Relaxed structures from a DFT study of interstitial Cu at the As core of the 30° Shockley partial in AlAs (F-43m)

They can include metastable forms and reference structures, such as a clean host or a free molecule. Learned potentials proposed many of the starting structures, and made any amorphous part.

The defect in the dipole's cell (Al288As288Cu, charge -1), relaxed in r2SCAN:
577
Lattice="21.4726 -19.6914 0.9582 20.3661 19.6914 -0.876 0 0 16.0645" pbc="T T T"
As 12.515 9.417 -0.373
Al 14.851 10.23 -0.252
Al 28.775 10.264 -0.316
As 17.217 6.139 -0.204
As 24.191 6.137 -0.175
Al 19.542 6.952 -0.171
Al 26.503 6.958 -0.231
As 19.517 9.411 -0.185
As 26.472 9.415 -0.234
Al 21.839 10.229 -0.18
As 14.876 12.693 -0.225
Al 24.16 13.51 -0.178
Al 17.277 3.681 -0.134
Al 24.26 3.68 -0.119
As 21.842 12.687 -0.144
Al 17.209 13.51 -0.15
As 17.27 15.968 -0.059
As 24.192 15.967 -0.099
Al 22.072 0.401 0.027
Al 19.604 16.803 -0.034
Al 12.954 -2.892 0.245
Al 26.907 -2.861 0.223
As 29.34 -6.951 0.383
Al 10.711 -6.17 0.431
As 10.669 -3.731 0.411
As 31.69 -3.598 0.371
Al 31.669 -6.082 0.474
As 8.401 -6.985 0.592
Al 6.139 -2.888 0.71
Al 34.044 -2.819 0.829
As 6.225 -0.421 0.834
Al 3.962 0.424 0.933
As 41.253 -0.425 1.086
Al 38.962 0.411 1.141
As 34.206 -0.376 1.229
As 4.232 2.878 1.204
Al 6.592 3.663 1.242
As 6.652 6.133 1.375
Al 34.543 3.75 1.478
As 34.586 6.199 1.511
Al 8.99 6.942 1.532
As 32.235 3.023 1.635
Al 11.347 10.267 1.609
As 11.427 2.827 1.678
As 13.7 6.123 1.715
Al 29.956 7.022 1.656
As 29.938 9.468 1.673
As 9.476 -0.623 1.782
Al 13.787 3.658 1.823
Al 27.725 3.689 1.827
As 20.709 6.133 1.843
As 27.665 6.15 1.77
Al 16.036 6.948 1.791
Al 23.027 6.951 1.833
As 16.022 9.411 1.769
As 22.995 9.408 1.824
Al 18.352 10.228 1.821
Al 25.311 10.226 1.783
As 25.3 12.68 1.818
As 30.078 -0.43 1.918
As 18.458 2.86 1.891
As 25.423 2.861 1.893
Al 20.776 3.675 1.903
As 18.367 12.689 1.859
Al 20.693 13.512 1.874
Al 23.073 16.807 1.936
As 23.259 -0.422 2.035
Al 11.721 0.279 2.049
Al 18.585 0.404 2.034
Al 25.563 0.405 2.003
As 20.747 15.973 1.962
As 16.275 -0.414 2.06
As 18.754 -16.817 2.212
Al 21.071 -15.988 2.177
Al 21.14 -6.15 2.247
As 21.082 -3.693 2.174
Al 16.414 -2.871 2.188
Al 23.398 -2.877 2.18
As 21.142 -13.527 2.25
Al 16.528 -12.689 2.306
Al 23.466 -12.707 2.261
As 16.533 -10.234 2.326
As 23.492 -10.247 2.284
Al 18.846 -9.421 2.283
Al 25.82 -9.437 2.329
As 18.825 -6.964 2.26
As 25.813 -6.975 2.297
Al 14.168 -6.147 2.329
As 14.112 -3.691 2.268
As 28.097 -3.69 2.271
Al 30.419 -2.831 2.306
Al 32.208 0.671 2.302
Al 11.885 -9.411 2.443
As 11.856 -6.954 2.45
Al 28.139 -6.148 2.367
As 30.494 -10.272 2.467
As 32.839 -6.945 2.515
Al 9.545 -2.938 2.481
Al 7.242 -6.19 2.62
Al 35.183 -6.157 2.73
As 7.247 -3.747 2.697
Cu 9.602 1.51 2.727
As 35.237 -3.697 2.818
Al 37.592 -2.887 2.915
Al 7.428 0.312 2.869
As 2.865 -0.417 2.965
Al 0.566 0.415 3.031
As 37.807 -0.432 3.126
Al 35.509 0.372 3.221
As 7.736 2.874 3.312
As 35.662 2.853 3.445
Al 33.429 7.011 3.53
As 10.177 6.15 3.598
As 12.518 9.429 3.644
Al 10.225 3.709 3.681
Al 31.142 3.831 3.674
As 31.102 6.264 3.66
Al 12.529 6.957 3.701
Al 28.781 10.255 3.7
As 28.888 2.862 3.824
As 17.214 6.133 3.814
As 24.194 6.137 3.838
Al 19.541 6.95 3.845
Al 26.504 6.963 3.782
As 19.516 9.408 3.832
As 26.473 9.419 3.781
Al 14.853 10.24 3.766
Al 21.839 10.228 3.837
As 14.871 12.704 3.793
Al 24.164 13.509 3.845
As 14.96 2.844 3.857
As 21.95 2.857 3.918
Al 17.286 3.675 3.887
Al 24.257 3.679 3.893
As 21.845 12.688 3.874
Al 17.207 13.514 3.869
As 24.203 15.971 3.928
As 19.787 -0.419 4.035
As 26.691 -0.421 4.043
Al 22.088 0.401 4.026
Al 28.993 0.384 3.962
As 17.261 15.974 3.965
Al 19.596 16.806 3.983
Al 15.101 0.388 4.07
As 22.227 -16.813 4.176
Al 17.598 -15.996 4.233
Al 24.561 -15.987 4.184
As 17.6 -3.694 4.191
As 24.578 -3.7 4.21
Al 19.907 -2.875 4.168
Al 26.898 -2.868 4.245
As 12.786 -0.442 4.173
As 17.669 -13.531 4.298
As 24.628 -13.526 4.271
Al 19.984 -12.708 4.265
Al 26.963 -12.721 4.337
As 20.004 -10.246 4.288
Al 15.372 -9.422 4.34
Al 22.323 -9.429 4.288
As 15.348 -6.969 4.319
As 22.309 -6.97 4.263
Al 17.657 -6.15 4.264
Al 24.633 -6.158 4.29
Al 12.963 -2.894 4.295
As 26.998 -10.252 4.352
As 13.062 -10.236 4.419
As 29.344 -6.948 4.4
As 31.703 -3.589 4.382
Al 29.329 -9.425 4.454
Al 10.697 -6.152 4.484
Al 31.673 -6.078 4.489
As 10.66 -3.682 4.521
As 8.396 -6.989 4.613
Al 6.158 -2.907 4.752
Al 34.08 -2.85 4.831
As 6.354 -0.441 4.933
Al 32.274 0.671 4.89
Al 4.049 0.412 4.983
As 41.222 -0.421 5.098
Al 38.923 0.412 5.168
As 4.258 2.874 5.233
As 34.409 -0.443 5.262
Al 6.605 3.68 5.37
As 6.659 6.144 5.401
Al 34.565 3.756 5.472
As 34.593 6.203 5.517
Al 8.995 6.951 5.593
Al 11.347 10.271 5.63
As 11.412 2.797 5.73
As 32.276 3.002 5.653
As 13.699 6.123 5.736
Al 29.95 7.021 5.687
As 29.937 9.463 5.697
Al 13.755 3.655 5.83
Al 27.715 3.689 5.816
As 27.659 6.149 5.783
Al 16.035 6.947 5.809
Al 23.03 6.95 5.847
As 16.021 9.409 5.783
As 22.995 9.406 5.84
Al 18.351 10.226 5.837
Al 25.311 10.22 5.802
As 25.297 12.673 5.841
As 18.473 2.861 5.908
As 25.414 2.86 5.905
Al 20.787 3.678 5.919
As 20.713 6.135 5.859
As 18.367 12.686 5.872
Al 20.691 13.51 5.89
As 16.348 -0.427 6.045
As 30.272 -0.363 5.962
Al 18.636 0.406 6.031
Al 25.531 0.403 6.029
As 20.741 15.97 5.974
Al 23.063 16.808 5.955
As 23.236 -0.426 6.054
As 18.745 -16.816 6.228
Al 21.066 -15.989 6.193
As 21.079 -3.694 6.189
Al 16.446 -2.884 6.199
Al 23.394 -2.879 6.196
Al 11.643 0.364 6.234
As 21.14 -13.526 6.266
Al 16.532 -12.687 6.318
Al 23.464 -12.705 6.279
As 16.534 -10.233 6.34
As 23.493 -10.243 6.3
Al 18.846 -9.421 6.297
Al 25.823 -9.432 6.35
As 18.823 -6.965 6.275
As 25.821 -6.967 6.314
Al 14.191 -6.178 6.338
Al 21.138 -6.151 6.262
As 14.155 -3.725 6.273
As 28.121 -3.668 6.283
Al 30.449 -2.793 6.319
Al 11.898 -9.46 6.441
As 11.891 -7.02 6.433
Al 28.149 -6.133 6.383
As 30.494 -10.266 6.491
As 32.836 -6.942 6.532
Al 7.242 -6.21 6.65
Al 9.544 -3.009 6.637
As 7.234 -3.767 6.746
Al 35.179 -6.155 6.756
As 35.223 -3.695 6.858
Al 37.574 -2.877 6.939
As 2.851 -0.416 6.961
Al 0.56 0.418 7.023
Al 7.367 0.41 7.043
As 37.755 -0.418 7.169
As 9.554 -0.613 7.279
Al 35.457 0.437 7.301
As 7.793 2.839 7.357
As 35.658 2.896 7.471
Al 33.43 6.99 7.546
As 10.176 6.085 7.62
Al 10.178 3.601 7.67
Al 31.118 3.761 7.666
As 31.111 6.209 7.667
Al 12.509 6.943 7.718
As 12.513 9.419 7.66
Al 28.774 10.242 7.721
As 28.851 2.884 7.83
As 17.223 6.142 7.83
Al 26.502 6.951 7.801
As 19.517 9.412 7.848
As 26.469 9.406 7.799
Al 14.85 10.23 7.781
As 14.873 12.693 7.806
Al 29.024 0.435 7.914
As 14.979 2.856 7.856
As 21.955 2.857 7.938
Al 17.296 3.686 7.898
Al 24.263 3.679 7.913
As 24.191 6.135 7.857
Al 19.547 6.954 7.861
Al 21.839 10.228 7.853
As 21.839 12.686 7.892
Al 17.206 13.509 7.882
Al 24.156 13.507 7.864
As 24.178 15.963 7.947
As 26.724 -0.412 8.031
As 17.263 15.968 7.971
Al 19.594 16.804 7.996
As 12.997 -0.465 8.116
As 19.787 -0.419 8.062
Al 15.243 0.407 8.052
Al 22.086 0.401 8.053
As 22.222 -16.811 8.19
Al 24.556 -15.988 8.206
As 17.609 -3.698 8.214
As 24.583 -3.694 8.224
Al 19.913 -2.874 8.187
Al 17.603 -15.986 8.254
As 17.668 -13.523 8.316
As 24.627 -13.526 8.285
Al 19.983 -12.703 8.281
As 20.003 -10.242 8.304
Al 22.323 -9.425 8.304
As 15.353 -6.981 8.342
As 22.311 -6.966 8.278
Al 17.66 -6.155 8.284
Al 24.635 -6.153 8.306
Al 13.017 -2.931 8.293
Al 26.906 -2.862 8.254
Al 26.965 -12.724 8.368
As 13.061 -10.255 8.44
As 26.996 -10.254 8.372
Al 15.37 -9.434 8.359
As 29.339 -6.948 8.418
As 31.689 -3.596 8.403
Al 29.327 -9.423 8.476
Al 10.752 -6.311 8.484
Al 31.669 -6.08 8.508
As 10.782 -3.903 8.499
As 8.406 -7.01 8.633
Al 6.118 -2.886 8.777
Al 34.043 -2.818 8.86
As 6.185 -0.424 8.996
Al 3.933 0.429 9.024
As 41.237 -0.424 9.097
Al 38.951 0.414 9.161
As 34.205 -0.374 9.258
As 4.236 2.881 9.258
Al 6.607 3.653 9.363
As 6.658 6.126 9.427
Al 34.541 3.75 9.51
As 34.584 6.199 9.545
Al 8.999 6.932 9.598
Al 11.344 10.267 9.645
As 11.451 2.809 9.716
As 32.233 3.022 9.667
As 13.711 6.137 9.745
Al 29.955 7.007 9.689
As 29.942 9.449 9.708
Al 13.77 3.674 9.828
As 27.663 6.143 9.803
Al 16.042 6.955 9.824
As 16.023 9.415 9.801
Al 25.314 10.226 9.817
As 9.619 -0.63 9.852
As 18.474 2.864 9.924
As 25.421 2.859 9.927
Al 20.787 3.681 9.935
Al 27.724 3.683 9.861
As 20.715 6.138 9.875
Al 23.031 6.953 9.865
As 22.998 9.41 9.856
Al 18.352 10.23 9.855
As 18.362 12.689 9.891
As 25.308 12.68 9.852
Al 20.685 13.51 9.909
As 30.077 -0.429 9.952
Al 25.563 0.403 10.036
As 20.725 15.968 9.995
Al 23.044 16.805 9.975
As 16.359 -0.421 10.089
As 23.259 -0.422 10.07
Al 11.817 0.382 10.07
Al 18.643 0.41 10.065
As 18.748 -16.815 10.243
Al 21.065 -15.984 10.209
As 21.083 -3.692 10.209
Al 16.457 -2.879 10.22
Al 23.399 -2.876 10.213
As 21.138 -13.524 10.281
Al 16.526 -12.69 10.339
Al 23.462 -12.705 10.295
As 23.488 -10.244 10.317
Al 18.844 -9.421 10.316
As 18.825 -6.965 10.295
As 25.811 -6.973 10.331
Al 21.14 -6.149 10.28
As 14.17 -3.725 10.302
As 28.095 -3.688 10.304
Al 30.418 -2.83 10.34
Al 32.208 0.671 10.335
As 16.531 -10.236 10.362
Al 25.818 -9.436 10.368
Al 14.196 -6.18 10.36
Al 28.137 -6.146 10.402
As 30.494 -10.278 10.504
Al 11.908 -9.483 10.476
As 11.91 -7.052 10.486
As 32.837 -6.945 10.547
Al 9.597 -3.034 10.459
Al 7.253 -6.189 10.659
As 7.266 -3.742 10.735
Al 35.181 -6.158 10.762
As 35.233 -3.697 10.85
Al 37.587 -2.886 10.947
As 2.775 -0.422 10.996
Al 7.556 0.326 10.976
Al 0.505 0.423 11.058
As 37.803 -0.431 11.152
Al 35.505 0.373 11.251
As 7.835 2.784 11.346
As 35.658 2.855 11.479
As 10.184 6.073 11.624
Al 33.432 7.001 11.576
Al 10.197 3.581 11.664
Al 31.143 3.828 11.709
As 31.102 6.26 11.696
Al 12.51 6.941 11.728
As 12.513 9.418 11.674
Al 28.781 10.249 11.731
As 17.222 6.14 11.845
Al 26.505 6.961 11.815
As 26.474 9.415 11.814
Al 14.848 10.236 11.797
As 14.866 12.701 11.825
As 14.969 2.861 11.867
As 28.888 2.861 11.858
Al 17.289 3.683 11.913
Al 24.258 3.68 11.928
As 24.194 6.137 11.872
Al 19.545 6.954 11.877
As 19.519 9.411 11.863
Al 21.84 10.229 11.869
As 21.843 12.687 11.904
Al 17.201 13.512 11.902
Al 24.161 13.512 11.874
As 24.196 15.967 11.948
Al 28.992 0.384 11.997
As 21.951 2.859 11.955
As 17.251 15.971 11.998
Al 19.583 16.804 12.018
As 12.899 -0.441 12.123
As 19.797 -0.417 12.086
As 26.689 -0.42 12.079
Al 15.171 0.406 12.063
Al 22.095 0.403 12.067
As 22.209 -16.809 12.209
Al 24.546 -15.983 12.225
As 17.61 -3.694 12.239
As 24.576 -3.697 12.245
Al 19.914 -2.873 12.208
Al 17.592 -15.994 12.266
As 17.665 -13.529 12.333
As 24.623 -13.521 12.303
Al 19.98 -12.705 12.297
As 20 -10.244 12.322
Al 22.32 -9.426 12.321
As 22.307 -6.967 12.298
Al 24.63 -6.155 12.324
Al 17.661 -6.15 12.305
Al 12.987 -2.902 12.29
Al 26.896 -2.867 12.28
Al 26.965 -12.727 12.382
As 26.997 -10.255 12.387
Al 15.374 -9.425 12.381
As 15.355 -6.973 12.368
As 29.343 -6.949 12.432
As 31.702 -3.59 12.415
As 13.068 -10.249 12.478
Al 29.329 -9.427 12.488
Al 10.735 -6.225 12.482
Al 31.672 -6.079 12.522
As 10.727 -3.793 12.472
As 8.411 -6.998 12.642
Al 6.14 -2.869 12.775
Al 34.08 -2.851 12.865
As 6.222 -0.412 12.923
Al 32.277 0.67 12.924
Al 3.961 0.424 12.99
As 41.194 -0.422 13.136
Al 38.903 0.412 13.203
As 34.413 -0.444 13.296
As 4.245 2.876 13.259
Al 6.627 3.624 13.342
As 6.664 6.107 13.429
Al 34.565 3.756 13.511
As 34.593 6.203 13.564
Al 9 6.927 13.594
As 9.45 -0.567 13.715
As 11.44 2.805 13.729
As 32.277 3.001 13.688
Al 29.951 7.026 13.721
As 29.938 9.467 13.731
Al 11.344 10.263 13.658
Al 13.753 3.669 13.84
As 13.708 6.134 13.759
As 27.661 6.151 13.817
Al 16.038 6.953 13.838
As 16.023 9.414 13.814
Al 25.314 10.229 13.832
As 18.465 2.864 13.942
As 25.414 2.862 13.94
Al 27.715 3.691 13.85
As 20.714 6.136 13.892
Al 23.031 6.953 13.881
As 22.998 9.409 13.872
Al 18.352 10.228 13.869
As 18.366 12.687 13.904
As 25.308 12.683 13.865
Al 20.69 13.51 13.92
As 30.274 -0.363 13.995
Al 20.781 3.679 13.953
As 20.739 15.969 14.004
Al 23.06 16.805 13.976
As 16.33 -0.416 14.09
As 23.234 -0.424 14.098
Al 11.627 0.348 14.071
Al 18.623 0.409 14.075
Al 25.529 0.404 14.067
Al 21.053 -15.985 14.224
As 21.078 -3.692 14.231
Al 16.433 -2.873 14.235
Al 23.393 -2.878 14.234
As 18.735 -16.817 14.26
As 21.135 -13.523 14.298
Al 23.459 -12.701 14.309
As 23.491 -10.24 14.332
Al 18.845 -9.419 14.335
As 18.822 -6.962 14.317
As 25.82 -6.964 14.345
Al 21.137 -6.149 14.3
As 14.138 -3.704 14.31
As 28.122 -3.667 14.316
Al 16.532 -12.685 14.357
As 16.533 -10.23 14.383
Al 25.821 -9.428 14.379
Al 14.182 -6.158 14.374
Al 28.149 -6.132 14.414
Al 9.547 -2.87 14.447
Al 30.449 -2.793 14.352
As 30.495 -10.283 14.516
Al 11.895 -9.441 14.492
As 11.884 -6.999 14.492
As 32.835 -6.948 14.564
Al 7.251 -6.178 14.666
As 7.263 -3.739 14.74
Al 35.177 -6.158 14.789
As 35.222 -3.697 14.893
Al 7.564 0.329 14.94
Al 37.574 -2.879 14.975
As 2.811 -0.42 14.985
Al 0.534 0.419 15.059
As 37.757 -0.421 15.214
Al 35.459 0.434 15.34
As 7.818 2.791 15.361
As 35.66 2.893 15.507
Al 10.17 3.603 15.646
As 10.18 6.087 15.636
Al 33.427 7.008 15.589
Al 31.12 3.765 15.7
As 31.112 6.216 15.701
Al 12.511 6.94 15.741
Al 29.027 0.437 15.946
As 14.952 2.858 15.885
As 28.854 2.887 15.864
As 21.95 2.858 15.972
As 12.869 -0.436 16.094
As 19.766 -0.416 16.108
As 26.727 -0.411 16.064
Al 15.147 0.402 16.072
As 22.213 -16.81 16.217
Al 24.547 -15.984 16.221
Al 19.899 -2.872 16.225
Al 17.603 -15.987 16.29
As 24.624 -13.523 16.313
Al 19.985 -12.704 16.316
As 20.006 -10.243 16.338
Al 22.325 -9.426 16.338
As 22.313 -6.966 16.312
Al 24.636 -6.152 16.338
Al 17.65 -6.146 16.322
As 17.591 -3.689 16.255
As 24.585 -3.693 16.257
As 17.67 -13.525 16.351
Al 26.965 -12.726 16.376
As 26.996 -10.256 16.395
Al 15.364 -9.418 16.397
As 15.339 -6.962 16.384
As 13.053 -10.231 16.492
Al 29.328 -9.428 16.497
